| Compound | Symmetry | Case | Theory | Result |
|---|---|---|---|---|
| KAgMgS2 (potassium silver magnesium sulfide) | P2/c, monoclinic | - | r2SCAN | lowest ω_opt(Γ) (< 0 if imaginary) 40.99 cm^-1; mean electronic dielectric constant ε∞ 4.011; n∞ (orientational average) 2.003 |
| TiPd3Au2 intermetallic | Cmmm, orthorhombic | - | EAM (force field) | lowest ω_opt(Γ) (< 0 if imaginary) 82.83 cm^-1 |
| CdPb3Ga4O10 | P1 | - | PBEsol | lowest ω_opt(Γ) (< 0 if imaginary) 40.13 cm^-1; mean electronic dielectric constant ε∞ 5.053; n∞ (orientational average) 2.248 |
| MoSiN2 | P3m1, trigonal | - | PET-MAD-S 1.6 (machine-learned potential) | lowest ω_opt(Γ) (< 0 if imaginary) 206.6 cm^-1 |
| In2GaN3 (indium gallium nitride) | P3m1, trigonal | - | PBEsol | lowest ω_opt(Γ) (< 0 if imaginary) 69.56 cm^-1; directionally averaged lattice thermal conductivity κL at 300 K 59.67 W m-1 K-1; κ_lat ⊥ c at 300 K 62.34 W m-1 K-1; c-axis lattice thermal conductivity at 300 K 54.32 W m-1 K-1; mean κ_lat of the monoisotopic crystal at T = 300 K 61.08 W m-1 K-1 |
| Ti2GaN (titanium gallium nitride) | R3m, rhombohedral | - | PBEsol | lowest ω_opt(Γ) (< 0 if imaginary) 121.7 cm^-1 |
| Ce2Ru2Zn intermetallic | Immm, orthorhombic | with the lattice vectors of La2Ru2Zn | PBEsol | lowest ω_opt(Γ) (< 0 if imaginary) -49.77 cm^-1 |
| γ-trisilicon tetranitride | Fd-3m, cubic | - | AM05 | lowest ω_opt(Γ) (< 0 if imaginary) 311.4 cm^-1 |